We ran r²SCAN molecular dynamics on one impact of a neutral 25 eV Ar atom on mixed H/Cl-terminated Si(111) obtained by exchanging 7.8 H per nm² for Cl on the fully H-capped top Si atoms (along the normal, straight-in line passing 1.72 Å from Cl (z = +2.1 Å) and 1.72 Å from Si (z = 0), z from the top, slab at 0 K, depth convention positive below the host's highest atom) (remark: one trajectory, not a mean) and found that its kinetic energy of the target slab 32.9 fs into the simulation is 3.88 eV, its kinetic energy of the target slab 40.5 fs into the simulation is 6.04 eV, its kinetic energy of the target slab 79.9 fs into the simulation is 4.11 eV, its kinetic energy of the target slab 196.3 fs into the simulation is 6.81 eV, its kinetic energy of the target slab 361.3 fs into the simulation is 6.36 eV and its kinetic energy of the target slab 529.3 fs into the simulation is 4.93 eV.
We ran r²SCAN molecular dynamics on one impact of a neutral 25 eV Kr atom on half-monolayer O on Mo(110), (2×1) structure with O in threefold-coordinated hollow sites (incident normal to the surface, aimed at a point 0.1 Å from the highest Mo atom, on a line 1.77 Å from O 1.1 Å above the top and 1.78 Å from O 1.1 Å above the top, slab at 0 K, depths below the host's highest atom, with negative values above it) (remark: one trajectory, not a mean) and found that its kinetic energy of the target slab 1.3 fs into the simulation is 0.00 eV, its kinetic energy of the target slab 9.8 fs into the simulation is 0.00 eV, its kinetic energy of the target slab 18.4 fs into the simulation is 0.02 eV, its kinetic energy of the target slab 27.3 fs into the simulation is 0.31 eV, its kinetic energy of the target slab 37.4 fs into the simulation is 2.32 eV and its kinetic energy of the target slab 40 fs into the simulation is 4.22 eV.